| crystal | case | functional | remark | shortest bond from adsorbate F to surface Si [Å] |
|---|---|---|---|---|
| atomic fluorine adsorbed on the Si-terminated (112) surface of tetragonal WSi2 with 16.9 preadsorbed silicon atoms per nm² | surface cell area 1.24 nm² | rev-vdW-DF2 | the surface itself rearranges; the layer rearranges into a lower form than its reference; the layer has a lower arrangement that the search missed | 1.63 |